First-principles data

formula & case & method & remark & result \\
\hline
α-cristobalite SiO2(101) with 4.9 single silanols per nm² & reaction Al-O-H* + SiH(NMe2)3 → Al-O-SiH(NMe2)2* + HNMe2 (next cycle's ligand exchange; following O-H* + AlMe3 → O-AlMe2* + CH4 and then O-AlMe2* + H2O → O-AlMe(OH)* + CH4 and then O-AlMe(OH)* + H2O → O-Al(OH)2* + CH4; the grafted Al is bonded to one O and one OH of the surface), 1.63 nm² cell & r2SCAN+rVV10 & the starting surface has a lower form & change in zero-point energy upon adsorption, before any reaction 0.00 eV; zero-point energy correction to the reaction energy (separated reactants to separated products) 0.01 eV \\
ScF$_{3}$(100), fivefold site & ligand transfer F* + Al(C2H5)3 → C2H5* + AlF(C2H5)2, which hands C2H5 to a top Sc atom (originally bonded to 5 F), 1.62 nm² supercell & r2SCAN+rVV10 & - & ZPE correction to E$_{ads}$ before reaction 0.02 eV \\
monoclinic HfO$_{2}$($\bar{1}$11) bearing 2.3 terminal OH, 2.3 bridging OH and 2.3 H$_{2}$O per nm² (hydroxylated) & reaction O-H* + Hf(NEtMe)4 → O-Hf(NEtMe)3* + HNEtMe (first ligand exchange), cell area 1.31 nm² & r2SCAN+rVV10 & includes a rearrangement of the surface; other bonds change too & change in zero-point energy upon adsorption, before any reaction -0.01 eV \\
β-ZrF4(-111) & ligand transfer F* + SnCl4 → Cl* + SnFCl3, which hands Cl to a top Zr atom (originally bonded to 6 F), 1.80 nm² cell & r2SCAN+rVV10 & - & ZPE correction to E$_{ads}$ before reaction 0.01 eV; zero-point energy correction to the reaction energy, from separated reactants to separated products 0.00 eV \\
pristine (001) facet of monoclinic-phase ZrO$_{2}$ & etch step *ZrF + HF(g) → *ZrF-F + H (on 1 O), where F is shared with Zr (HF splitting its H-F bond; once the site has reacted with 1 HF), cell area 1.07 nm² & r2SCAN+rVV10 & the surface is metastable, as it has a lower form & ΔE$_{ZPE}$ of adsorption into the pre-reaction state 0.05 eV; ΔZPE of reaction, from isolated reactants to product 0.12 eV \\